When a Sb₂AsS₂(201̄) (C2/m)/BaTiO₃(112̄0) (R3m) stack is calculated with r2SCAN+rVV10 with HSE06 band edges, the valence-band offset (Sb₂AsS₂ minus BaTiO₃) is 3.17 eV and the conduction-band offset (Sb₂AsS₂ minus BaTiO₃) is 0.110 eV. We ran r2SCAN+rVV10 on Y₂C(101̄4) (R3̄m)/CdSnAs₂(110) (I4̄2d) (remark: this method failed a lab check: work of separation) and found that its work of separation (WoS) is 2.06 J m-2.